DFT results

compound; symmetry; case; theory; remark; calculated band gap E_g [eV]
W2Ru5Al; Amm2; on the lattice of W2Ru5Co; r2SCAN meta-GGA; -; 0.00
Ga2Al3BAs6; Cm; -; HSE06 hybrid DFT; -; 1.32
AlSeCl; Pmmn; at 0.5 GPa; HSE06+D3; doubtful: two programs disagree under rev-vdW-DF2; 2.09
LiSb3O4Br2; Amm2; +2% biaxial strain in (100), no Poisson relaxation; HSE06 hybrid DFT; -; 2.58